Computed values

## silicon (100) surface in the 2×1 reconstruction with one fluorine atom bonded to each dimer atom, Si atom (in H2ISi; bonded to 2 H and I, and to F of the surface) of reacted SiH2I2 (split into FH2ISi (with F from the slab, with no bond to the surface) and I (on Si)), surface coverage 0.85 nm⁻²
r²SCAN+rVV10 results
remark: other products may be lower
d(Si–H): 1.47 Å
d(Si–I): 2.43 Å
d(Si–F_surf): 1.61 Å
height relative to the topmost heavy atom of the surface before adsorption: 1.5 Å